DFT results

formula  system  method  remark  quadrupole coupling C_Q of ²H [MHz]  field-gradient asymmetry η
low-density a-InGaZnO₄ (ρ = 5.24 g/cm³)  H atom (neighbours Ga at 1.60 Å (which has 3 O); nearest O at 2.80 and 2.90 Å) at an O vacancy holding one H (charge +1; as H on metal; the missing O was bonded to 2 In and 1 Ga; nearest metals Ga at 1.8 Å, In at 2.3 Å, In at 2.4 Å, Ga at 3.3 Å and In at 3.4 Å)  r²SCAN  such values missed their lab check, which had only other elements; a learned potential made the glass  0.068  0.03